Calculated properties

r²SCAN+rVV10 gives W$_{3}$ReC$_{3}$ (space group P6$_{3}$mc) a cell volume per atom of 11.0 Å³/atom. r2SCAN predicts that CaPtH₆ (space group F4̄3m) has a ΔH$_{f}$ of -0.48 eV atom⁻¹.